Computed values

interface between Al0.5Ba0.5O1.07N0.12 and GaN; dielectric-dependent PBE0 (remark: a learned potential made the glass); computed insulator gap 4.43 eV
amorphous TiO2 on GaN; dielectric-dependent PBE0 (remark: a learned potential made the glass); computed insulator gap 4.66 eV
interface between Si0.8Ti0.2O1.45N0.36 and GaN; dielectric-dependent PBE0 (remark: a learned potential made the glass); computed insulator gap 6.14 eV
amorphous Al0.6Zr0.4O1.7 on 4H-SiC; dielectric-dependent PBE0 (remark: a learned potential made the glass); computed insulator gap 6.64 eV
interface between SiZrO4 and 4H-SiC; dielectric-dependent PBE0 (remark: a learned potential made the glass); computed insulator gap 7.31 eV
interface between Y2O3 and GaN; dielectric-dependent PBE0 (remark: a learned potential made the glass); computed insulator gap 5.46 eV
interface between Al0.6Ta0.4O1.9 and GaN; dielectric-dependent PBE0 (remark: a learned potential made the glass); computed insulator gap 6.49 eV
interface between Hf2Sc2O7 and GaN; dielectric-dependent PBE0 (remark: a learned potential made the glass); computed insulator gap 6.08 eV
amorphous Al0.5Si0.5O1.07N0.46 on GaN; dielectric-dependent PBE0 (remark: a learned potential made the glass); computed insulator gap 6.42 eV
interface between ZrO2 and GaN; dielectric-dependent PBE0 (remark: a learned potential made the glass); computed insulator gap 5.45 eV
interface between Si0.9B0.1O1.95 and GaN; dielectric-dependent PBE0 (remark: a learned potential made the glass); computed insulator gap 10.0 eV
interface between Al0.7Si0.3O0.66N0.66 and 4H-SiC; dielectric-dependent PBE0 (remark: a learned potential made the glass); computed insulator gap 5.37 eV
interface between Si2Y2O7 and 4H-SiC; dielectric-dependent PBE0 (remark: a learned potential made the glass); computed insulator gap 7.29 eV
amorphous La1O0.91N0.39 on GaN; dielectric-dependent PBE0 (remark: a learned potential made the glass); computed insulator gap 2.80 eV
amorphous La0.6P0.4O1.16N0.5 on 4H-SiC; dielectric-dependent PBE0 (remark: a learned potential made the glass); computed insulator gap 5.10 eV
interface between Y0.6Al0.4O1.09N0.27 and 4H-SiC; dielectric-dependent PBE0 (remark: a learned potential made the glass); computed insulator gap 4.72 eV
interface between Lu0.7Al0.3O1.5 and 4H-SiC; dielectric-dependent PBE0 (remark: a learned potential made the glass); computed insulator gap 6.14 eV
amorphous AlTmO3 on GaN; dielectric-dependent PBE0 (remark: a learned potential made the glass; 4f levels left out); computed insulator gap 6.46 eV
amorphous Ba2La2O5 on 4H-SiC; dielectric-dependent PBE0 (remark: a learned potential made the glass); computed insulator gap 4.25 eV
interface between BLaO3 and 4H-SiC; dielectric-dependent PBE0 (remark: a learned potential made the glass); computed insulator gap 6.77 eV
interface between AlGaO3 and GaN; dielectric-dependent PBE0 (remark: a learned potential made the glass); computed insulator gap 5.83 eV
amorphous Y0.6Al0.4O1.5 on 4H-SiC; dielectric-dependent PBE0 (remark: a learned potential made the glass); computed insulator gap 6.21 eV
amorphous Y0.6Si0.4O1.24N0.31 on 4H-SiC; dielectric-dependent PBE0 (remark: a learned potential made the glass); computed insulator gap 5.49 eV
amorphous Al0.7La0.3O1.5 on GaN; dielectric-dependent PBE0 (remark: a learned potential made the glass); computed insulator gap 6.49 eV
interface between Mg2Y2O5 and GaN; dielectric-dependent PBE0 (remark: a learned potential made the glass); computed insulator gap 5.67 eV
interface between Ga0.8Zr0.2O1.6 and GaN; dielectric-dependent PBE0 (remark: a learned potential made the glass); computed insulator gap 5.12 eV
interface between Si0.8Sr0.2O1.8 and GaN; dielectric-dependent PBE0 (remark: a learned potential made the glass); computed insulator gap 8.19 eV
interface between Ca2Sc2O5 and GaN; dielectric-dependent PBE0 (remark: a learned potential made the glass); computed insulator gap 5.65 eV
interface between Si0.7P0.3O2.15 and GaN; dielectric-dependent PBE0 (remark: a learned potential made the glass); computed insulator gap 9.37 eV
amorphous Y0.9Zr0.1O0.94N0.4 on 4H-SiC; dielectric-dependent PBE0 (remark: a learned potential made the glass); computed insulator gap 3.75 eV
interface between BLaO3 and GaN; dielectric-dependent PBE0 (remark: a learned potential made the glass); computed insulator gap 6.77 eV
interface between Sc0.8Hf0.2O1.6 and 4H-SiC; dielectric-dependent PBE0 (remark: a learned potential made the glass); computed insulator gap 5.97 eV